NiFe2V3(PO4)6 (P1) by hybrid DFT (HSE06) => theoretical E$_{g}$ (direct) 1.35 eV